Calculated properties

OC(O)CHCO* → CHC(O)O* + CO* on Rh(100) | RPBE//rev-vdW-DF2 (remark: not checked against measurements) | reaction energy with each species adsorbed separately -0.87 eV